Calculated properties

According to r2SCAN+rVV10, layered hexagonal (held flat) AlN with Ca on 12.5% of the cation sites and Sn on 12.5% of the cation sites (stress-free, one quasi-random Al36Ca6Sn6N48 cell) has a Bader charge of Al (average) of 2.51 e, a Bader charge of Sn (average) of 2.12 e, a Bader charge of Ca (average) of 1.40 e and a Bader charge of N (average) of -2.32 e.

At the r2SCAN+rVV10 level, the antipolar Pbca phase of HfO$_{2}$ with Al and Ta substituted on 6.25% and 6.25% of the cation sites, respectively (on a (001) polar-phase template at +2% epitaxial strain, in its own energetically favored orientation, one Hf$_{28}$Al$_{2}$Ta$_{2}$O$_{64}$ quasirandom configuration) shows a Bader charge of Al (average) of 2.59 e, a Bader charge of Hf (average) of 2.73 e, a Bader charge of Ta (average) of 3.04 e and a Bader charge of O (average) of -1.37 e.

According to r2SCAN+rVV10, non-polar orthorhombic (Pbcn) HfO2 with Al on 6.25% of the cation sites and Nb on 6.25% of the cation sites (clamped to the polar phase's (001) plane at 0% biaxial strain, in its own lowest orientation, one quasi-random Hf28Al2Nb2O64 cell) has a Bader charge of Al (average) of 2.60 e, a Bader charge of Hf (average) of 2.74 e, a Bader charge of Nb (average) of 2.90 e and a Bader charge of O (average) of -1.37 e.

At the r2SCAN+rVV10 level, AlN with dual cation substitution by Ca (8.33%) and Ti (8.33%) in the layered-hexagonal (h-BN-type) phase, layers held planar (Al$_{40}$Ca$_{4}$Ti$_{4}$N$_{48}$ SQS supercell, one configuration, coherent with wurtzite (0001) at +2% biaxial strain) shows a Bader charge of Al (average) of 2.52 e, a Bader charge of Ca (average) of 1.36 e, a Bader charge of Ti (average) of 2.06 e and a Bader charge of N (average) of -2.38 e.

According to r2SCAN+rVV10, AlN with dual cation substitution by Mg (16.7%) and Zr (16.7%) in the layered-hexagonal (h-BN-type) phase, layers held planar (Al$_{32}$Mg$_{8}$Zr$_{8}$N$_{48}$ SQS supercell, one configuration, coherent with wurtzite (0001) at 0% biaxial strain) has a Bader charge of Al (average) of 2.52 e, a Bader charge of Mg (average) of 1.70 e, a Bader charge of Zr (average) of 2.28 e and a Bader charge of N (average) of -2.34 e.

At the r2SCAN+rVV10 level, AlN with dual cation substitution by Ga (16.7%) and La (16.7%) in the layered-hexagonal (h-BN-type) phase, layers held planar (zero pressure, one Al$_{32}$Ga$_{8}$La$_{8}$N$_{48}$ SQS) shows a Bader charge of Al (average) of 2.50 e, a Bader charge of Ga (average) of 1.61 e, a Bader charge of La (average) of 1.79 e and a Bader charge of N (average) of -2.23 e.

At the r2SCAN+rVV10 level, antipolar orthorhombic (Pbca) ZrO2 with Al on 12.5% of the cation sites and compensating vacancies on 3.12% of the O sites, with the dopants filling adjacent cation planes in turn, normal to the polar phase's a axis (supercell of Zr$_{28}$Al$_{4}$O$_{62}$, σ$_{ij}$ = 0 for all components) shows a Bader charge of Al (average) of 2.59 e, a Bader charge of Zr (average) of 2.69 e and a Bader charge of O (average) of -1.38 e.

At the r2SCAN+rVV10 level, rs-AlN with 4.17 cation% Zn and 4.17 cation% Sn (zero pressure, one Al$_{44}$Zn$_{2}$Sn$_{2}$N$_{48}$ SQS) shows a Bader charge of Al (average) of 2.54 e, a Bader charge of Sn (average) of 2.31 e, a Bader charge of Zn (average) of 1.21 e and a Bader charge of N (average) of -2.48 e.

At the r2SCAN+rVV10 level, the polar Pca2₁ phase of Hf$_{0.5}$Zr$_{0.5}$O$_{2}$ with 12.5 cat.% Al and compensating vacancies on 3.12% of O sites (on a (001) polar-phase template at -2% epitaxial strain, in its own energetically favored orientation, one Hf$_{14}$Zr$_{14}$Al$_{4}$O$_{62}$ quasirandom configuration) shows a Bader charge of Al (average) of 2.59 e, a Bader charge of Hf (average) of 2.72 e, a Bader charge of Zr (average) of 2.68 e and a Bader charge of O (average) of -1.39 e.

At the r2SCAN+rVV10 level, Al/Y co-doped o-HfO$_{2}$ (nonpolar Pbcn, 3.12 cation% Al, 3.12 cation% Y, 1.56% of O sites vacant for charge compensation) (zero pressure, one Hf$_{30}$AlYO$_{63}$ SQS) shows a Bader charge of Al (average) of 2.58 e, a Bader charge of Hf (average) of 2.73 e, a Bader charge of Y (average) of 2.26 e and a Bader charge of O (average) of -1.38 e.

At the r2SCAN+rVV10 level, AlN:Mg (rock salt, 12.5 cation% Mg, 4.17% of N sites vacant for charge compensation) (zero pressure, one Al$_{42}$Mg$_{6}$N$_{46}$ SQS) shows a Bader charge of Al (average) of 2.53 e, a Bader charge of Mg (average) of 1.71 e and a Bader charge of N (average) of -2.53 e.

At the r2SCAN+rVV10 level, the antipolar Pbca phase of Hf$_{0.5}$Zr$_{0.5}$O$_{2}$ with Al and Ta substituted on 6.25% and 6.25% of the cation sites, respectively (on a (001) polar-phase template at 0% epitaxial strain, in its own energetically favored orientation, one Hf$_{14}$Zr$_{14}$Al$_{2}$Ta$_{2}$O$_{64}$ quasirandom configuration) shows a Bader charge of Al (average) of 2.60 e, a Bader charge of Hf (average) of 2.73 e, a Bader charge of Zr (average) of 2.69 e, a Bader charge of Ta (average) of 3.04 e and a Bader charge of O (average) of -1.36 e.